Simulation summary

When S at the P position (SP) in a sheet of CrPO₅ (1/4 substitution) is calculated with r2SCAN, the net spin magnetic moment per cell is 5 μ_B and the largest single-site spin moment (m_max) is 1.063 μ_B. We ran HSE06 on a (110) slab of fluorite-type RaF₂ (t_film = 6.7 Å) and found that its specific surface energy is 0.41 J/m2. We ran HSE06 on a (010) slab of Pb₅S₂SeTe₂ in C2/m (t_film = 6.5 Å) and found that its calculated min. direct gap is 0.794 eV. When the (10-11) surface of Li2CaAg2P2 in R-3m (10.9 Å film) is calculated with HSE06, the VBM depth below vacuum is 3.79 eV. When Ba₂Sn₃PbTe₆ in Cm is calculated with PBEsol, the harmonic average of the effective mass of holes over crystal directions is 0.212 m_e and the BaPb₂Te₃–BaSn₂Te₃ mixing energy (P3̄m1 endmembers as reference) is 0.763 meV atom⁻¹. When LaZn₂As₂ in P3̄m1 is calculated with r2SCAN+rVV10, the near-Fermi-level density of states (DOS, window half-width ≈ 0.2 eV) is 0.359 states/eV per atom. We ran PBEsol on ScRhPt₂ in P4/mmm and found that its near-Fermi-level density of states (DOS, window half-width ≈ 0.4 eV) is 0.775 states/eV per atom. When a (010) slab of La₆SbTe₃S₂ in C2/m (t_film = 19.6 Å) is calculated with BEEF-vdW, the work function is 2.78 eV. When Be substituting for Mn in MnAl in Pm-3m (12.5% Be) is calculated with vdW-DF-cx, the near-Fermi-level density of states (DOS, window half-width ≈ 0.4 eV) is 0.912 states/eV per atom, the spin polarization ratio near the Fermi energy is -63.93 %, the net spin magnetic moment per cell is 12.33 μ_B and the largest single-site spin moment (m_max) is 2.250 μ_B. We ran HSE12s on the (010) surface of ScPdAu4 in C2/m (8.6 Å film) (remark: doubtful: it includes the strain energy of another functional's geometry) and found that its specific surface energy is 1.18 J/m2. We ran LDA on the neutral La self-interstitial (Laᵢ) in La₂Cu₆P₃ in P31m (33 atoms per supercell) and found that its near-Fermi-level density of states (DOS, window half-width ≈ 0.4 eV) is 0.327 states/eV per atom. We ran PBEsol on a (001) slab of Ir₂Rh in I4/mmm (t_film = 11.4 Å) and found that its work function is 5.70 eV.